Calculated properties

We ran rVV10 on GaIBr (space group C2/m) and found that its average volume per atom is 37 Å³/atom.
When MgAu<sub>2</sub>Sn (space group Fm-3m, no. 225) is calculated with r2SCAN meta-GGA, the average volume per atom is 19 Å³/atom.
We ran PET-OMAD-S (machine-learned potential) on ordered In<sub>0.25</sub>Al<sub>0.5</sub>Ga<sub>0.25</sub>As<sub>0.5</sub>Sb<sub>0.5</sub> (space group Pm, no. 6) (-0.75% biaxial strain in the (010) plane) and found that its average volume per atom is 27 Å³/atom.
When zirconium ditelluride (space group R-3m, no. 166) (at 3 GPa) is calculated with DFT-LDA, the average volume per atom is 28 Å³/atom.